Computed values

We ran r2SCAN meta-GGA on BeSnP2 in I-42d and found that its κ_ph,a (300 K, r2SCAN BTE) is 36.91 W/mK, its b-axis κ_l at T = 300 K obtained by solving the BTE with the r²SCAN functional is 36.91 W/mK, its c-axis phonon thermal conductivity κ_ph at T = 300 K (Boltzmann transport equation, r²SCAN meta-GGA) is 33.02 W/mK, its phonon MFP at 50% of cumulative κ_L at 300 K from the Boltzmann transport equation with r2SCAN is 429.2 nm, its directionally averaged lattice thermal conductivity κ_l at 300 K for a monoisotopic composition (Peierls–Boltzmann equation, r2SCAN) is 42.15 W/mK and its relative weight of four-phonon processes in the scattering of heat-conducting phonons at 300 K (r2SCAN Boltzmann transport) is 7.0 %.
When AlTe (aluminum monotelluride) in P6_3/mmc is calculated with r2SCAN+rVV10, the κ_ph,a (300 K, r2SCAN BTE) is 24.10 W/mK, the b-axis κ_l at T = 300 K obtained by solving the BTE with the r²SCAN functional is 24.10 W/mK, the c-axis phonon thermal conductivity κ_ph at T = 300 K (Boltzmann transport equation, r²SCAN meta-GGA) is 1.75 W/mK, the phonon MFP at 50% of cumulative κ_L at 300 K from the Boltzmann transport equation with r2SCAN is 100.8 nm, the directionally averaged lattice thermal conductivity κ_l at 300 K for a monoisotopic composition (Peierls–Boltzmann equation, r2SCAN) is 18.78 W/mK and the relative weight of four-phonon processes in the scattering of heat-conducting phonons at 300 K (r2SCAN Boltzmann transport) is 15.8 %.
We ran r2SCAN meta-GGA on Mg30CdZnO32 in P4/mmm and found that its κ_ph,a (300 K, r2SCAN BTE) is 21.61 W/mK, its b-axis κ_l at T = 300 K obtained by solving the BTE with the r²SCAN functional is 21.61 W/mK, its c-axis phonon thermal conductivity κ_ph at T = 300 K (Boltzmann transport equation, r²SCAN meta-GGA) is 20.42 W/mK, its phonon MFP at 50% of cumulative κ_L at 300 K from the Boltzmann transport equation with r2SCAN is 323.9 nm, its directionally averaged lattice thermal conductivity κ_l at 300 K for a monoisotopic composition (Peierls–Boltzmann equation, r2SCAN) is 22.12 W/mK and its relative weight of four-phonon processes in the scattering of heat-conducting phonons at 300 K (r2SCAN Boltzmann transport) is 3.6 %.
We ran r2SCAN meta-GGA on Pr4Mg5Ge6 in Cmc21 (remark: without scattering by electrons; metallic, and in good metals electrons carry most of the heat; the lattice part leaves out scattering by electrons, so may be too high) and found that its κ_ph,a (300 K, r2SCAN BTE) is 3.65 W/mK, its b-axis κ_l at T = 300 K obtained by solving the BTE with the r²SCAN functional is 2.19 W/mK, its c-axis phonon thermal conductivity κ_ph at T = 300 K (Boltzmann transport equation, r²SCAN meta-GGA) is 2.17 W/mK, its directionally averaged lattice thermal conductivity κ_l at 300 K for a monoisotopic composition (Peierls–Boltzmann equation, r2SCAN) is 2.71 W/mK and its largest principal value of the r2SCAN BTE lattice thermal conductivity tensor at 300 K is 3.65 W/mK.
We ran r2SCAN meta-GGA on Li2CN2 (lithium cyanamide) in I4/mmm and found that its κ_ph,a (300 K, r2SCAN BTE) is 16.25 W/mK, its b-axis κ_l at T = 300 K obtained by solving the BTE with the r²SCAN functional is 16.25 W/mK, its c-axis phonon thermal conductivity κ_ph at T = 300 K (Boltzmann transport equation, r²SCAN meta-GGA) is 13.67 W/mK, its phonon MFP at 50% of cumulative κ_L at 300 K from the Boltzmann transport equation with r2SCAN is 24.2 nm, its directionally averaged lattice thermal conductivity κ_l at 300 K for a monoisotopic composition (Peierls–Boltzmann equation, r2SCAN) is 15.64 W/mK and its relative weight of four-phonon processes in the scattering of heat-conducting phonons at 300 K (r2SCAN Boltzmann transport) is 33.7 %.
We ran r2SCAN+rVV10 on ErSiO in R-3m and found that its κ_ph,a (300 K, r2SCAN BTE) is 19.05 W/mK, its b-axis κ_l at T = 300 K obtained by solving the BTE with the r²SCAN functional is 19.05 W/mK, its c-axis phonon thermal conductivity κ_ph at T = 300 K (Boltzmann transport equation, r²SCAN meta-GGA) is 8.15 W/mK, its phonon MFP at 50% of cumulative κ_L at 300 K from the Boltzmann transport equation with r2SCAN is 66.9 nm, its directionally averaged lattice thermal conductivity κ_l at 300 K for a monoisotopic composition (Peierls–Boltzmann equation, r2SCAN) is 15.65 W/mK and its relative weight of four-phonon processes in the scattering of heat-conducting phonons at 300 K (r2SCAN Boltzmann transport) is 3.5 %.
We ran r2SCAN meta-GGA on Ag2InAlO4 in P-3m1 and found that its κ_ph,a (300 K, r2SCAN BTE) is 14.25 W/mK, its b-axis κ_l at T = 300 K obtained by solving the BTE with the r²SCAN functional is 14.25 W/mK, its c-axis phonon thermal conductivity κ_ph at T = 300 K (Boltzmann transport equation, r²SCAN meta-GGA) is 17.88 W/mK, its phonon MFP at 50% of cumulative κ_L at 300 K from the Boltzmann transport equation with r2SCAN is 41.0 nm, its directionally averaged lattice thermal conductivity κ_l at 300 K for a monoisotopic composition (Peierls–Boltzmann equation, r2SCAN) is 15.58 W/mK and its relative weight of four-phonon processes in the scattering of heat-conducting phonons at 300 K (r2SCAN Boltzmann transport) is 12.6 %.
When CaMoN3 in C2/m is calculated with r2SCAN meta-GGA, the κ_ph,a (300 K, r2SCAN BTE) is 5.15 W/mK, the b-axis κ_l at T = 300 K obtained by solving the BTE with the r²SCAN functional is 9.71 W/mK, the c-axis phonon thermal conductivity κ_ph at T = 300 K (Boltzmann transport equation, r²SCAN meta-GGA) is 7.18 W/mK, the phonon MFP at 50% of cumulative κ_L at 300 K from the Boltzmann transport equation with r2SCAN is 26.0 nm, the directionally averaged lattice thermal conductivity κ_l at 300 K for a monoisotopic composition (Peierls–Boltzmann equation, r2SCAN) is 7.37 W/mK and the relative weight of four-phonon processes in the scattering of heat-conducting phonons at 300 K (r2SCAN Boltzmann transport) is 9.4 %.